Simulation summary

rev-vdW-DF2 gives As2OSeS [C2/m] a hole effective mass (harmonic mean over directions) of 0.598 mₑ.
r2SCAN+D4 predicts that the (100) facet of Sr2As [I4/mmm] (t_film = 11.9 Å) has a surface energy γ of 0.53 J m⁻².